Simulation summary

We ran DFT (LDA) on CsK$_2$TlCl$_4$ (P2/m, monoclinic) (+1.5% biaxial strain in the (010) plane, other dimensions held) and found that its m$_e$* is 0.64 m_e.
We ran DFT-PBEsol on BiNbO$_4$ (Cmc2$_1$, orthorhombic) (+1.5% biaxial strain in the (001) plane) and found that its m$_e$* is 0.81 m_e.